Q: What does PBE give for PdNiSi (No. 189) (under biaxial strain of -1% in the (112̄0) plane)?
A: The mean density of states in a window of roughly ±0.2 eV centred on EF is 0.238 states/eV per atom, the strain energy per atom is 2.041 meV/atom and the average in-plane stress (tensile positive) is -2.554 GPa.

Task: estimate the PBE result for body-centered cubic niobium.
Answer: mean density of states in a window of roughly ±0.2 eV centred on EF 1.536 states/eV per atom and average Fermi velocity 5.531 10⁵ m/s

Task: estimate the LAK result for tantalum carbide (No. 194).
Answer: mean density of states in a window of roughly ±0.2 eV centred on EF 0.392 states/eV per atom and average Fermi velocity 6.714 10⁵ m/s

Task: estimate the WC result for TaNb2V2N5 (R3m) (at 8 GPa).
Answer: mean density of states in a window of roughly ±0.2 eV centred on EF 0.616 states/eV per atom

Task: estimate the PBEsol result for BaAg₄PSb (No. 160) (remark: doubtful: the average over energy may be far from the value at the Fermi level itself, and can even change the other way).
Answer: mean density of states in a window of roughly ±0.2 eV centred on EF 0.173 states/eV per atom

Q: What does PBEsol give for W₂PtSi₃ (No. 8) (with the lattice vectors of W₂GeSi₃)?
A: The mean density of states in a window of roughly ±0.2 eV centred on EF is 0.486 states/eV per atom.

Task: estimate the PBE result for Hf₂MoN₃ (No. 71).
Answer: mean density of states in a window of roughly ±0.2 eV centred on EF 0.385 states/eV per atom

Task: estimate the RPBE result for a nanosheet of Cr₃S₄ (with the lattice vectors of Cr₃Se₄).
Answer: mean density of states in a window of roughly ±0.2 eV centred on EF 0.499 states/eV per atom, spin polarization P close to the Fermi level 98.84 % and largest local spin magnetic moment μ_spin 3.489 μB